Simulation summary

Within r²SCAN+rVV10, the (0001) surface of CuSnPTe (space group R3m) is found to have a surface energy of 0.60 J/m^2.
Within r²SCAN, a (100)-oriented surface of LuAG (Lu₃Al₅O₁₂) (remark: may be polar) is found to have a surface energy of 2.60 J/m^2.
The (110) surface of Li3Sr2Ge5 (space group Ibam) was studied in r²SCAN, where its surface energy equals 0.66 J/m^2.
A (001)-oriented surface of ordered Mg₀.₄Hg₀.₂Cd₀.₄Se (space group I4̄m2) was studied in r²SCAN+rVV10 (remark: may be polar), where its surface energy equals 1.40 J/m^2.
A (103)-oriented surface of Bi₂O₂Te (space group I4/mmm) was studied in r²SCAN+rVV10, where its surface energy equals 0.62 J/m^2.
A (101̄0)-oriented surface of AlHf₄N₃ (space group P6₃/mmc) was studied in r²SCAN+rVV10, where its surface energy equals 2.20 J/m^2.
A (011)-oriented surface of HfIrCu (space group Cmcm) was studied in r²SCAN, where its surface energy equals 2.19 J/m^2.
A (111)-oriented surface of Ag₂CdGeTeS₃ (space group Cm) was studied in r²SCAN+rVV10, where its surface energy equals 0.47 J/m^2.